{"compound": "rhombohedral Co₂Pd₃", "space_group": "No. 166", "method": "r²SCAN", "heat of formation [eV/atom]": 0.05}